CaScPt2Ga2 in P-3m1 by r2SCAN => interband ε2 (0.5 eV) 37, interband ε2 (0.75 eV) 20, interband ε2 (1 eV) 14, interband ε2 (1.25 eV) 13, interband ε2 (1.5 eV) 13, interband ε2 (2 eV) 9.9